DFT-PBEsol gives an In atom occupying a W lattice site in a sheet of WSeTe (1 in 12) a work function of 4.56 eV.

DFT (LDA) gives the (0001) corundum-type Rh<sub>2</sub>O<sub>3</sub> surface (7.0 Å film) an ionization energy of 5.03 eV.

DFT (LDA) gives an isolated sheet of Ge<sub>2</sub>NCl (space group Pmn2<sub>1</sub>, #31) (2 layers) a theoretical band gap of 0.86 eV.

DFT-PBE predicts that HfNb2CN2 (space group P-3m1) has a density of states within about 0.4 eV of the Fermi level of 0.356 states/eV per atom.

DFT (LDA) gives SbVSe<sub>4</sub> (space group P2/m, #10) a volume of 22.0 Å³/atom.

LAK predicts that Sn2GeSiO8 (space group C2) (remark: doubtful: it includes the strain energy of another functional's geometry) has an energy of formation of -2.00 eV/atom.

DFT-PBE gives a Pb atom occupying a Ti lattice site (site 2 of 2) in HfTiN<sub>2</sub> (space group P2/m, #10) (1 in 6) (remark: doubtful) a substitution energy of 7.43 eV.

DFT-PBE predicts that the (010) Ba<sub>2</sub>LaNbO<sub>6</sub> surface (space group C2/m, #12) (6.1 Å film) (remark: doubtful: it includes the strain energy of another functional's geometry) has a surface energy of 0.91 J/m2.

DFT-PBE predicts that GaBSb2 (space group P-4m2) has a lattice constant a of 4.024 Å and a lattice constant c of 5.858 Å.

vdW-DF predicts that a neutral Ru vacancy in SrRuO3 (space group Cmcm) (30-atom cell, from the pure elements) (remark: doubtful: it includes the strain energy of another functional's geometry) has a defect formation energy of 2.60 eV.

PBE+D3(BJ) gives an isolated sheet of LaZrBr<sub>2</sub> (space group R3m, #160) (2 layers) (remark: doubtful) a work function of 4.18 eV.

DFT-PBE predicts that a neutral F interstitial defect in cassiterite (SnO<sub>2</sub>) (24-atom cell) has a largest shift of a host atom of 0.363 Å.